[PBEsol ΔSCF on HSE06 geometries] amorphous SiO2 with a monoclinic HfO2(001) overlayer, Hf atom (bonded to 6 O at 1.95 to 2.32 Å; 3.4 Å from the defect's centre; 1.4 Å into the monoclinic HfO2 from the interface) at an O vacancy with added 2 H (charge +4; 0.1 Å into the amorphous SiO2 from the interface) in a stack (remark: atoms' shifts narrowly missed their lab check; one small model of the interface; the passivant doesn't stay bonded at the defect; a final state kept from drawing electrons into an empty level; the frozen core made Hf's shifts 21% too large in test molecules): ΔBE of Hf 4f (reference: mean line inside monoclinic HfO2, defect absent) = 1.77 eV, initial-state contribution to the Hf 4f core-level shift relative to the average line inside defect-free monoclinic HfO2 = 1.72 eV, total minus initial-state Hf 4f binding-energy shift, both referenced to the average inside monoclinic HfO2 without the defect = 0.05 eV
[PBEsol ΔSCF on r²SCAN geometries] m-HfO2, defect pair of a tin substitutional on hafnium and a sulfur substitutional on oxygen, charge -2, on the O site with 3 Hf at 2.04 to 2.14 Å, atom: Hf with 6 O at 2.08 to 2.29 Å and 1 S at 2.38 Å, 2.4 Å from the defect (remark: such values missed their lab check, which had only other elements; the frozen core may make Hf's shifts 10 to 20% too large): Hf 4f core-level binding energy shift from the defect-free crystal = -0.76 eV
[PBEsol ΔSCF on r²SCAN geometries] m-HfO2(010) between Mo(110) electrodes, Hf atom (bonded to 6 O at 2.10 to 2.29 Å and 1 N at 2.20 Å; bonded to the added N; 2.9 Å into the monoclinic HfO2(010) from the electrode's outer plane) at N on O's site (1.4 Å outside the electrode's outer plane) in a stack (remark: atoms' shifts narrowly missed their lab check; one small model of the interface; without the defect, a final state screened by an electron from the metal, up to 1 eV under the poorly screened one; a final state screened by an electron from the metal, up to 1 eV under the poorly screened one; the frozen core made Hf's shifts 21% too large in test molecules): ΔBE (Hf 4f, same atom, with defect minus without) = -0.23 eV, initial-state Hf 4f binding energy shift relative to the same atom in the defect-free structure = -0.18 eV, contribution of final-state screening to the hafnium 4f XPS shift compared with the same atom without the defect = -0.05 eV